First-principles data

At the r2SCAN+U+rVV10 level, KAlVBr₆ [P3̄1c, no. 163] shows a distance to the next valence band of its spin of 0.00 eV.
At the r2SCAN+rVV10 shifted to the HSE06 gap level, RbCuCl4 [C2/c] shows a refractive index at long wavelengths of 2.15, an electronic permittivity of 4.63, a refractive index at 589 nm of 2.93, a birefringence at long wavelengths of 0.416, a birefringence at 589 nm of 0.946 and an onset of direct absorption at 1 per μm of 1.90 eV.
According to HSE06, AgAuF₃ [Pmmn, no. 59] has a sizes of the largest moments within atomic spheres (Au) of 0.43 μB.
At the r²SCAN level, Sr₂Ir₂Zn₃ [C2/m, no. 12] shows a resistivity times mean free path along worst axis of 32.7 ×10⁻¹⁶ Ω m².
At the r²SCAN level, BaAg₆Au₆ [Immm, no. 71] shows a nearest neighbours (Ag–Ag) of 2.76 Å, a nearest neighbours (Au–Au) of 2.77 Å, a nearest neighbours (Ag–Au) of 2.79 Å and a nearest neighbours (Ba–Ag) of 3.43 Å.
At the r2SCAN+U level, RaFe₂(P₂O₇)₂ [P1̄, no. 2] shows a hole mass (at 13° from [1−10]) of 7.3 m_e, a hole mass (at 13° from [111]) of 14 m_e and a hole mass (at 12° from [11−1]) of 14 m_e.
At the r²SCAN level, Mn₂CoIn [Imm2, no. 44] shows a largest spin moment within a sphere of 3.81 μB.
At the r2SCAN+rVV10 level, C₁₀H₁₀N₄O₂ [P1̄, no. 2] shows a hole mass (at 10° from [1−1−1]) of 5.7 m_e and a hole mass (at 19° from [111]) of 9.8 m_e.
At the r²SCAN level, Ba3Ga2Ge4O14 [P321] shows an electron density of states mass of 0.38 m_e, an effective density of conduction states at 300 K of 5.8e+18 per cm³, a distance to the next conduction band of 2.14 eV, a hole mass of 7.0 m_e, a hole density of states mass of 7.9 m_e and an effective density of valence states at 300 K of 5.6e+20 per cm³.
At the r²SCAN level, ScMgRh₄In₂ [P4/mmm, no. 123] shows a states at the Fermi level of 0.22 per eV per atom.
According to r²SCAN, SrPt₂Ga [R3̄m, no. 166] has a unscreened plasma energy of free electrons of 4.22 eV, a least unscreened plasma energy over polarisations of 3.15 eV, a lowest plasmon of 12.41 eV, a plasmonic quality −ε1/ε2 at 633 nm of 0.46, a sunlight absorbed by an opaque piece of 37 % and a daylight through a 10 nm film of 33 %.
At the r2SCAN+rVV10 level, CoPtSe₄ [C2/m, no. 12] shows a mean Bader charge (Co) of 0.55 e, a mean Bader charge (Pt) of 0.13 e and a mean Bader charge (Se) of -0.17 e.
At the r2SCAN+rVV10 shifted to the HSE06 gap level, BaScTe2F [P4/mmm] shows a calculated onset above band gap of 0.71 eV, an onset of direct absorption at 10 per μm of 2.05 eV, a direct absorption at 589 nm of 11 per μm and an efficiency of an ideal solar cell 0.5 μm thick by direct absorption of 14.0 %.
At the r²SCAN level, Hf₄Cr₂In₅ [P2/m, no. 10] shows a nearest neighbours (Hf–Cr) of 2.74 Å, a nearest neighbours (Cr–In) of 2.82 Å and a nearest neighbours (In–In) of 3.03 Å.
At the r²SCAN level, MgAl₂SiN₄ [I4̄2m, no. 121] shows an electron density of states mass of 0.40 m_e, an effective density of conduction states at 300 K of 6.4e+18 per cm³, a distance to the next conduction band of 0.92 eV, a hole mass of 2.5 m_e, a hole density of states mass of 8.7 m_e and an effective density of valence states at 300 K of 6.5e+20 per cm³.
At the r²SCAN level, Hf2TiTaN [P4/mmm] shows a mean Bader charge (Hf) of 1.11 e, a mean Bader charge (Ti) of 1.15 e, a mean Bader charge (Ta) of -1.38 e and a mean Bader charge (N) of -2.00 e.
At the r2SCAN+rVV10 level, C₁₆H₁₇ClO₂Sn [Cc, no. 9] shows an elastic constant (C44) of 7.1 GPa, an elastic constant (C55) of 6.3 GPa, an elastic constant (C66) of 3.8 GPa, an elastic constant (C15) of -1.9 GPa, an elastic constant (C25) of -2.0 GPa and an elastic constant (C35) of -1.5 GPa.
At the r2SCAN+rVV10 level, C6H3B3F9K3 [P-1] shows a nearest neighbours (C–H) of 1.09 Å, a nearest neighbours (C–C) of 1.40 Å, a nearest neighbours (B–F) of 1.42 Å and a nearest neighbours (K–F) of 2.57 Å.
At the r2SCAN+rVV10 shifted to the HSE06 gap level, inverse perovskite K₃AuO shows a direct absorption at 589 nm of 7.9 per μm and an efficiency of an ideal solar cell 0.5 μm thick by direct absorption of 29.8 %.
At the r²SCAN level, Nb2Co2GaBi [I-42d] shows an electron density of states mass of 2.2 m_e, an effective density of conduction states at 300 K of 8.2e+19 per cm³, a distance to the next conduction band of 0.00 eV, a hole mass of 1.3 m_e, a hole density of states mass of 2.5 m_e and an effective density of valence states at 300 K of 9.9e+19 per cm³.
At the r2SCAN+rVV10 level, C₁₂H₁₂N₂O₈S [P1̄, no. 2] shows a hole mass (at 7° from c) of 48 m_e.
According to r2SCAN+rVV10, Ba₂NiIrSi₂ [P4̄m2, no. 115] has an interband ε2 (3 eV) of 9.0 and an interband ε2 (5 eV) of 5.1.
At the r²SCAN level, La2Pd3InSi4 [P-4m2] shows a reflectance (450 nm) of 48 %, a reflectance (550 nm) of 49 %, a reflectance (633 nm) of 46 % and a reflectance (650 nm) of 46 %.
At the r²SCAN level, TiPd₆Cu [P4/mmm, no. 123] shows a mean Bader basin volume (Ti) of 9.4 Å³, a mean Bader basin volume (Pd) of 15.8 Å³ and a mean Bader basin volume (Cu) of 11.5 Å³.